Computed values

Crystal  Symmetry  Case  Theory  Remark  Result
surface reaction CH3C(O)2CHC(CH2)O* + O* ⟶ CH3C(O)2CHC(CH)O* + OH* on the Ru(10-15) slab  -  -  rev-vdW-DF2  this method missed its lab check  activation barrier with respect to the separately adsorbed reactants 1.86 eV
ZrSiO4  I41/amd  Y on Zr's site, in its lowest form at each charge  DFT-HSE06  not checked against measurements  (+1/0) thermodynamic transition level above the valence band edge 0.08 eV; ∂(ε(+1/0) − E_VBM)/∂P -4 meV/GPa; d[E_C − ε(+1/0)]/dP 32 meV/GPa